| Formula | Case | Method | Remark | Segregation energy E_seg, referenced to the lowest-energy site in bulk Rh (negative means segregation is favorable) [eV] |
|---|---|---|---|---|
| interstitial C at the asymmetric 35.4° grain boundary (1 -4 1)/(-11 -4 5) (Σ27) in fcc Rh | site ranked 117 of 129 from the most stable by a learned potential, 1.09 solute atoms per nm² | RPBE | not checked against measurements | 0.75 |